DFT results

Calculations on the reaction SiH3Cl(g) → SiH3* + Cl* (dissociative adsorption) at the two atoms of one dimer (bare Si and bare Si) on otherwise H-covered Si(001)-2×1 (2.36 nm² cell) with transition-state theory on HSE06-D3(BJ)//r2SCAN+rVV10 (remark: r2SCAN+rVV10 missed its lab check on barriers) yield a lg(r/s⁻¹) per free surface site, gas → TS, 1 Torr, 400 °C of 4.3, a lg(r/s⁻¹) per free surface site, gas → TS, 1 Torr, 600 °C of 3.8, a lg(r/s⁻¹) per free surface site, gas → TS, 1 Torr, 800 °C of 3.6, a lg(r/s⁻¹) per free surface site, gas → TS, 1 Torr, 1000 °C of 3.4, a log10[k(400 °C)/s⁻¹], starting from the adsorbed state of 11.1 and a log10[k(600 °C)/s⁻¹], starting from the adsorbed state of 11.4.
Calculations on the reaction O-H* + SiMe3Cl → O-SiMe2Cl* + CH4 (first ligand exchange) on OH-covered a-SiO$_{2}$ with 4.1 OH nm⁻² (1.45 nm² supercell) with transition-state theory on rev-vdW-DF2//r2SCAN+rVV10 (remark: r2SCAN+rVV10 missed its lab check on barriers; one patch of a glass that a learned potential made) yield a lg(r/s⁻¹) per free surface site, gas → TS, 1 Torr, 100 °C of -15.5, a lg(r/s⁻¹) per free surface site, gas → TS, 1 Torr, 200 °C of -12.1, a lg(r/s⁻¹) per free surface site, gas → TS, 1 Torr, 300 °C of -10.0, a lg(r/s⁻¹) per free surface site, gas → TS, 1 Torr, 400 °C of -8.4, a log10[k(100 °C)/s⁻¹], starting from the adsorbed state of -14.4 and a log10[k(200 °C)/s⁻¹], starting from the adsorbed state of -8.9.